DFT results

When polar orthorhombic Hf0.5Zr0.5O2 whose cation sites are 6.25% Ga and 6.25% Sc, with 3.12% of the O sites vacant to compensate (zero stress, single Hf14Zr14Ga2Sc2O62 SQS cell, homogeneous polarization switching with polar and spacer layers interchanged) is calculated with DFT (PBEsol) (remark: the same calculation in r2SCAN+rVV10 missed its lab check; a more distorted form of the stress-free polar phase is lower; real films switch at far lower fields), the forward-switching intrinsic E_c, from the steepest gradient of the energy–polarization path is 10.4 MV/cm and the homogeneous-switching coercive field from the path's steepest slope, backward is 5.5 MV/cm.